First-principles data

CdHgZn2Te4 (space group Pm) (+2.4% biaxial strain in the (001) plane) was studied in hybrid DFT (HSE06), where its maximum distance from Te to its first-shell neighbors equals 2.875 Å and its out-of-plane strain normal to (001) equals -1.955 %. Within hybrid DFT (HSE06), Rb2TeSeS4 (space group P1) (+2.4% uniaxial strain along [001]) is found to have a maximum distance from Te to its first-shell neighbors of 2.845 Å and a mean ε_trans of -0.839 %.